DFT results

La2MgNiO6 in R-3 by HSE06 (on a learned potential's structures, which DFT didn't relax again where its forces were small, with any size correction from that potential's own relaxations, and in HSE06's lattice) -> HSE06-calculated migration energy Em of Cu_i along the easiest route 0.775 eV
monoclinic Sr3Ta2O8 in C2/c by HSE06 (on a learned potential's structures, which DFT didn't relax again where its forces were small, with any size correction from that potential's own relaxations, and in HSE06's lattice) -> HSE06-calculated migration energy Em of Cu_i along the easiest route 1.274 eV
rock-salt YN by HSE06 (on a learned potential's structures, which DFT didn't relax again where its forces were small, with any size correction from that potential's own relaxations, and in HSE06's lattice) -> HSE06-calculated migration energy Em of Cu_i along the easiest route 0.408 eV
cubic TiO2 in Fd-3m by a search for hops corrected in HSE06 (with a learned potential, which alone relaxed some or all structures) -> HSE06-calculated migration energy Em of Cu_i along the easiest route 0.522 eV
scheelite-type ZrGeO4 by a search for hops corrected in HSE06 (with a learned potential, which alone relaxed some or all structures) -> HSE06-calculated migration energy Em of Cu_i along the easiest route 0.804 eV
orthorhombic TiGeO4 in Cmmm by a search for hops corrected in HSE06 (with a learned potential, which alone relaxed some or all structures) (remark: here with no correction for the supercell's size) -> HSE06-calculated migration energy Em of Cu_i along the easiest route 0.191 eV
rhombohedral Mn3WO6 in R-3 by a search for hops corrected in HSE06 (with a learned potential, which alone relaxed some or all structures) -> HSE06-calculated migration energy Em of Cu_i along the easiest route 0.442 eV
LaTaO4 in Cmc21 by HSE06 (on a learned potential's structures, which DFT didn't relax again where its forces were small, with any size correction from that potential's own relaxations, and in HSE06's lattice) -> HSE06-calculated migration energy Em of Cu_i along the easiest route 0.289 eV
cubic KTaO3 by a search for hops corrected in HSE06 (with a learned potential, which alone relaxed some or all structures) -> HSE06-calculated migration energy Em of Cu_i along the easiest route 1.332 eV
rhombohedral CaHgO2 in R-3m by a search for hops corrected in HSE06 (with a learned potential, which alone relaxed some or all structures) -> HSE06-calculated migration energy Em of Cu_i along the easiest route 0.904 eV
ilmenite-type ZnTiO3 in R-3 by HSE06 (on a learned potential's structures, which DFT didn't relax again where its forces were small, with any size correction from that potential's own relaxations, and in HSE06's lattice) -> HSE06-calculated migration energy Em of Cu_i along the easiest route 0.726 eV
CaTiGeO5 in P21/c by HSE06 (on a learned potential's structures, which DFT didn't relax again where its forces were small, with any size correction from that potential's own relaxations, and in HSE06's lattice) -> HSE06-calculated migration energy Em of Cu_i along the easiest route 1.194 eV
orthorhombic La3FeO6 in Cmc21, ion: Cu, by: interstitial, directions: 1 by a search for hops corrected in HSE06 (with a learned potential, which alone relaxed some or all structures) -> HSE06-calculated migration energy Em of Cu_i along the easiest route 0.23 eV
BaGeTeO6 in P312, ion: Cu, by: interstitial, directions: 1 by a search for hops corrected in HSE06 (with a learned potential, which alone relaxed some or all structures) (remark: here with no correction for the supercell's size) -> HSE06-calculated migration energy Em of Cu_i along the easiest route 0.561 eV
wolframite-type ScTaO4 by HSE06 (on a learned potential's structures, which DFT didn't relax again where its forces were small, with any size correction from that potential's own relaxations, and in HSE06's lattice) -> HSE06-calculated migration energy Em of Cu_i along the easiest route 0.492 eV
orthorhombic ordered Hg0.25Zn0.75O in Pmn21 by a search for hops corrected in HSE06 (with a learned potential, which alone relaxed some or all structures) -> HSE06-calculated migration energy Em of Cu_i along the easiest route 0.871 eV
Ba4Ta2O9 in P321, ion: Cu, by: interstitial, directions: 1 by HSE06 (on a learned potential's structures, which DFT didn't relax again where its forces were small, with any size correction from that potential's own relaxations, and in HSE06's lattice) -> HSE06-calculated migration energy Em of Cu_i along the easiest route 1.505 eV
orthorhombic Mg3V2O8 in Cmce by HSE06 (on a learned potential's structures, which DFT didn't relax again where its forces were small, with any size correction from that potential's own relaxations, and in HSE06's lattice) -> HSE06-calculated migration energy Em of Cu_i along the easiest route 0.786 eV
tetragonal Sr3Ga2O6 in I4/mmm, ion: Cu, by: interstitial, directions: 1 by a search for hops corrected in HSE06 (with a learned potential, which alone relaxed some or all structures) -> HSE06-calculated migration energy Em of Cu_i along the easiest route 0.355 eV
orthorhombic Al2GeO5 in Cmcm by a search for hops corrected in HSE06 (with a learned potential, which alone relaxed some or all structures) -> HSE06-calculated migration energy Em of Cu_i along the easiest route 1.072 eV
scheelite-type HfGeO4 by a search for hops corrected in HSE06 (with a learned potential, which alone relaxed some or all structures) -> HSE06-calculated migration energy Em of Cu_i along the easiest route 0.832 eV
tetragonal Hf2TiO6 in P42/mnm by a search for hops corrected in HSE06 (with a learned potential, which alone relaxed some or all structures) -> HSE06-calculated migration energy Em of Cu_i along the easiest route 0.406 eV
GdTiO3Cl in C2/m by a search for hops corrected in HSE06 (with a learned potential, which alone relaxed some or all structures) -> HSE06-calculated migration energy Em of Cu_i along the easiest route 0.678 eV
monoclinic RbCr3O8 in C2/m by HSE06 (on a learned potential's structures, which DFT didn't relax again where its forces were small, with any size correction from that potential's own relaxations, and in HSE06's lattice) -> HSE06-calculated migration energy Em of Cu_i along the easiest route 0.428 eV